First-principles data

[ωB97X-D3(BJ)] the reactant complex of the gas-phase ligand exchange RhCl3 + SiH3N(CH3)2 → Rh(N(CH3)2)Cl2 + SiH3Cl, singlet: Rh-Si distance (additional bond between the two reactants) = 2.38 Å, Rh-Si Mayer bond order (additional bond between the two reactants) = 0.44, Rh-H distance (additional bond between the two reactants) = 1.75 Å, Rh-H Mayer bond order (additional bond between the two reactants) = 0.34, total Hirshfeld charge on the first reactant's atoms = -0.44 e